DFT results

* ZrTi3O8 (I-42m): DFT-PBEsol (remark: doubtful: it includes the strain energy of another functional's geometry) energy of mixing from ZrO2 and TiO2 in the P42/nmc structure -7.112 meV/atom
* ordered Zr₀.₅Ti₀.₅O₂ (I4₁/a): DFT-PBEsol (remark: doubtful: the cell and its end members may not have kept one structure) energy of mixing from ZrO2 and TiO2 in the P42/nmc structure -54.20 meV/atom